Calculated properties

H_i defect in amorphous In-Mg-Zn oxide, cation ratio In:Mg:Zn = 3:1:2, hydrogen forming a hydroxyl on oxygen bound to In, Mg and In at 2.14, 2.15 and 2.22 Å, closest other O 2.29 Å from H, charge state +1 / r²SCAN (remark: a learned potential made the glass; this method's wavenumbers just missed their lab check) / ν_O-H (harmonic) 3702 cm-1 / O-H bond length 0.968 angstrom / Bader charge of H 0.55 e
H interstitial in amorphous In-Y-O (In:Y = 5:1), +1 charge state, OH with O bonded to In×2 (2.15/2.22 Å), d(H···O) = 1.58 Å to the next O / r²SCAN (remark: a learned potential made the glass; this method's wavenumbers just missed their lab check) / ν_O-H (harmonic) 2824 cm-1 / O-H bond length 1.010 angstrom / Bader charge of H 0.62 e